We ran r2SCAN on Ti2Nb6GaB7 (space group Cm, No. 8) (distant dopant pair) and found that its minimum distance between the two gallium atoms is 3.888 Å.
When Zr2Co12GaSi6 (space group P1, No. 1) (pair arrangement: intermediate) is calculated with r2SCAN, the minimum distance between the two gallium atoms is 3.751 Å.
We ran r2SCAN on Hf4Ti4Al15Ga (space group P1, No. 1) (pair arrangement: intermediate) and found that its minimum distance between the two gallium atoms is 4.486 Å.
We ran r2SCAN on Ir4Rh2Co2Al7Ga (space group R-3m, No. 166) (distant dopant pair) and found that its minimum distance between the two gallium atoms is 5.095 Å.
When Sc3Hf9Al22Ga2 (space group P1, No. 1) (distant dopant pair) is calculated with r2SCAN, the minimum distance between the two gallium atoms is 5.260 Å.
When Au2Ag2GaSn7 (space group Cm, No. 8) (near configuration) is calculated with PBEsol, the minimum distance between the two gallium atoms is 3.274 Å.
We ran r2SCAN on Sc8GaB18 (space group C2/c, No. 15) (pair arrangement: intermediate) and found that its minimum distance between the two gallium atoms is 4.740 Å.
We ran r2SCAN on Ti2Cu2Al11Ga (space group P1, No. 1) (distant dopant pair) and found that its minimum distance between the two gallium atoms is 4.768 Å.